First-principles data

- Gd2CoAl4Si2 in No. 139: MACE-MPA-0 (machine-learned potential) C44 55.87 GPa, Voigt-Reuss-Hill Poisson ratio ν_VRH 0.235, longitudinal acoustic velocity (polycrystalline average) 5.723 km/s, vt (polycrystal) 3.368 km/s, Debye temperature ΘD from the average sound velocity 421.6 K
- γ-MnS in P63mc, at 2 GPa: DFT (PBEsol) (remark: not the ground state) volume change -4.191 %
- IrN2 in No. 14, -2.25% (100) biaxial strain: TM electron band mass 1.75 m₀
- TcPt3O6 in No. 65, -1.5% (010) biaxial strain: r2SCAN meta-GGA N(E) within ~0.2 eV of EF 0.370 states/eV per atom, E_strain 6.280 meV per atom, mean in-plane stress σ∥ (positive = tensile) -5.763 GPa
- CTe2 in No. 60: HSE06+D3 (remark: doubtful) electron band mass 0.74 m₀
- Ti4SnSiC2 in No. 187, under uniaxial strain of +0.5% in the [11-20] direction: MACE-MPA-0 (machine-learned potential) E_strain 0.255 meV per atom, uniaxial tensile stress (negative in compression) 1.161 GPa
- TaMn2In in P4/mmm, spins alternating (110) planes: PBEsol+SOC calculated E_gap 0.00 eV
- ScAgSe2 in No. 156, cell parameters taken from ScAgS2: HSE06 hybrid DFT calculated minimum vertical band gap 2.323 eV, C11 125.1 GPa, C12 87.01 GPa, C13 96.74 GPa, C33 162.0 GPa, C44 -22.39 GPa
- CsBiSe2 in No. 160: DFT (PBEsol) V/N 33.1 Å³ per atom
- AgReO4 in No. 110: HSE06 hybrid DFT (remark: doubtful: it relaxed to a cell whose proportions differ from the given one's by over 8%) formation enthalpy -1.26 eV per atom [observed: AgReO4 (I41/a): formation enthalpy = -736.38 kJ/mol]
- B8 MgTe, under uniaxial strain of +0.5% in the [1-100] direction: r2SCAN meta-GGA electron band mass 0.29 m₀
- C20H16Cl4Cu4As4 in P-1: HSE06+D3(BJ) V/N 12.6 Å³ per atom
- Nb5TiC3N3 in No. 156: EV93 N(E) within ~0.4 eV of EF 0.532 states/eV per atom, spin polarisation of the electronic states near the Fermi level 8.70 %, maximum site-projected spin moment 0.431 μ_B
- Hf6SnBi2 in P-62c: rMS-RPBEl N(E) within ~0.4 eV of EF 0.654 states/eV per atom
- TaNb2MoC4 in P1, Cm order: HSE06 hybrid DFT (remark: doubtful: the cells may differ in a second way, such as a distortion that only some of them made, so their differences needn't come from the stated change) N(E) within ~0.4 eV of EF 0.223 states/eV per atom
- Ni2Au3CuSn6 in P-31c: PET-MAD-S 1.6 (machine-learned potential) V/N 19.9 Å³ per atom
- Sc2TiInO6 in No. 146: r2SCAN meta-GGA N(E) within ~0.2 eV of EF 0.353 states/eV per atom, spin polarisation of the electronic states near the Fermi level 100 %, maximum site-projected spin moment 0.784 μ_B
- Hf2Al in No. 63: MACE-MPA-0 (machine-learned potential) formation enthalpy -0.22 eV per atom
- Np2Pt2Tl in No. 127: MACE-MPA-0 (machine-learned potential) (remark: not the ground state) V/N 22.8 Å³ per atom
- CdSr2RhO5 in No. 71: r2SCAN meta-GGA maximum first-shell Cd–neighbour separation r_max 2.962 angstrom
- Ti3Sn in Pmmn, +1% uniaxial strain along [001]: r2SCAN meta-GGA N(E) within ~0.2 eV of EF 1.052 states/eV per atom, E_strain 0.827 meV per atom, uniaxial tensile stress (negative in compression) 1.752 GPa
- Cs2Hg2Br2I3Cl in No. 6, under uniaxial strain of +0.8% in the [001] direction: DFT (PBEsol) E_strain 0.008 meV per atom, uniaxial tensile stress (negative in compression) 0.035 GPa
- Zn4P6N12S in No. 217, under uniaxial strain of -4.5% in the [111] direction: DFT (PBEsol) V/N 11.6 Å³ per atom
- C6H6S6 in No. 14, under uniaxial strain of +2.4% in the [010] direction: r2SCAN+D3(BJ) electron band mass 1.60 m₀
- Sn4SSe3 in No. 12, under uniaxial strain of -2.4% in the [001] direction, other dimensions fixed: DFT (PBEsol) E_strain 5.147 meV per atom, uniaxial tensile stress (negative in compression) -2.508 GPa
- HgAl2Po4 in I-4: GAM V/N 39.8 Å³ per atom
- Ba3HfZr2Sb6 in No. 12: SevenNet-0 (machine-learned potential) K0 50 GPa
- Ag2CdSnSe3Te in No. 40: PET-OMat-S (machine-learned potential) vt (polycrystal) 1.420 km/s, Debye temperature ΘD from the average sound velocity 152.6 K
- tetragonal PtS: RPA@r2SCAN formation enthalpy -0.50 eV per atom [observed: formation enthalpy = -20.18 kcal/mol (298 K)]
- FeCoAl in No. 194: PBEsol+SOC total magnetic moment per atom 1.02 μB per atom
- Pb2CdS2Se in No. 44: GW (G₀W₀@HSE06) calculated E_gap 1.27 eV
- chalcopyrite CdGeAs2: r2SCAN meta-GGA V/N 25.3 Å³ per atom